| crystal | symmetry | system | theory | remark | result |
|---|---|---|---|---|---|
| monoclinic MoTa3As4P4 | Cm | - | DFT (r2SCAN) | - | cell length a 9.075 angstrom; length of lattice vector b 3.362 angstrom; c lattice constant 13.28 angstrom |
| tetragonal InCoRhHf | I-4m2 | Pd-on-Rh substitution (Pd_{Rh}), 1 in 8 | N12 | doubtful: it includes the strain energy of another functional's geometry | substitutional energy 0.38 eV |
| Sc3PtAu2In3 | P31m | Cd substituting for Au, 1 in 6 | DFT (PBEsol) | - | substitutional energy 1.19 eV |
| CsK2Au2 | Cmc21 | (100) surface, 7.7 Å film | HSE12s | - | E_vac − EF 1.89 eV |
| orthorhombic SnHfO4 | Pnc2 | - | DFT (PBEsol) | - | enthalpy of mixing ΔH_mix from the Pbcn end members SnO2 and HfO2 14.47 meV atom⁻¹ |
| ilmenite-type SnCaO3 (10-11) surface | - | 13.6 Å film | HISS+SOC | - | theoretical smallest direct gap 4.670 eV |
| hexagonal YSi2 | P6/mmm | Li-on-Si substitution (Li_{Si}), 12.5% Li | DFT (PBEsol) | - | DOS within ~0.4 eV of EF 0.360 states/eV per atom |
| tetragonal Ru4MoHf5 | P4/mmm | - | DFT (PBEsol) | - | ΔEf -0.61 eV/atom |
| monoclinic Mn2Ti7 | C2/m | - | SevenNet-0 (machine-learned potential) | - | incompressibility 102 GPa |
| tetragonal Au4RhSc5 (110) surface | P4/mmm | 7.0 Å film | HSE12s | - | DOS within ~0.2 eV of EF 0.606 states/eV per atom |
| cubic Tl3Ca (111) surface | Pm-3m | 16.5 Å film | DFT (LDA) | - | E_vac − EF 3.77 eV |
| Ti10PdSb5 | C2 | neutral Sb vacancy (next to 10 Ti), 32-atom cell | DFT (r2SCAN) | - | average nearest-neighbor outward relaxation at the defect site -0.114 angstrom; greatest distance moved by any host atom 0.380 angstrom |